First-principles data

Within CCSD(T)//ωB97X-D3(BJ), the gas-phase ion-pair formation e⁻ + Si(vinyl)3 → Si(vinyl)2⁺ + C2H3⁻ + e⁻ (remark: not checked against measurements) is found to have a thermochemical threshold E_th(0 K) of 10.06 eV.

Within DFT-PBEsol, substitutional Zr in Ag (remark: this method missed its lab check) is found to have a change in defect formation energy at -1.5% volumetric strain under hydrostatic deformation of 58 meV, a change in defect formation energy at +1.5% volumetric strain under hydrostatic deformation of -54 meV, a change in defect formation energy at -2% biaxial strain in the (111) plane of 96 meV, a change in defect formation energy at +2% biaxial strain in the (111) plane of -60 meV, a ΔE^f (σ ∥ [100], ε = -1%) of 5 meV and a ΔE^f (σ ∥ [100], ε = +1%) of -7 meV.

Within DFT (r2SCAN), polar Pca21 ZrO₂ containing 6.25 La atoms per 100 cation sites and 1.56 compensating vacancies per 100 O sites (dopants successively filling adjacent cation sheets normal to [001]) (Zr₃₀La₂O₆₃ cell at zero stress, coherent polarization reversal via the tetragonal structure) (remark: the same calculation in r2SCAN+rVV10 missed its lab check; real films switch at far lower fields) is found to have an ideal coercive field from the steepest point of the switching energy profile, forward of 10.4 MV/cm and an intrinsic coercive field for backward switching, from the steepest slope of the energy path of 4.7 MV/cm.

The reaction MoCl5 → MoCl4* + Cl* at a full inhibitor layer of butylphosphonic acid (bound by BuPO3H2 → PC4H10O3* + ½ H2; 5.4 per nm²), less one molecule per cell, on clean Cu(111) (1.48 nm² supercell) was studied in rev-vdW-DF2//r2SCAN+rVV10 (remark: not checked against measurements; the inhibitors move aside, over an unknown barrier; the reference layer relaxed to a lower form), where its ΔE, separated reactants → adsorbed products equals -0.64 eV.